We ran r2SCAN+rVV10 on Nb2TaTl2S6 (R32) and found that its bulk elastic modulus is 67 GPa.
We ran DFT (PBEsol) on TaHfN (P3m1) and found that its bulk elastic modulus is 244 GPa.
When HfGeBr4Cl2 (P1) is calculated with DFT (r2SCAN), the bulk elastic modulus is 9 GPa.
When V2ZrCrO6 (R3) is calculated with DFT (r2SCAN), the bulk elastic modulus is 203 GPa.